Sc2Pd3Pt in R-3m, on the lattice of Sc2Co3Pt by r²SCAN (remark: without LO-TO splitting) -> highest zone-center phonon frequency 463 cm-1
MgCdZnO3 in P-3m1, -3% strain along the [0001] axis, no transverse cell relaxation by r²SCAN (remark: without LO-TO splitting) -> highest zone-center phonon frequency 631 cm-1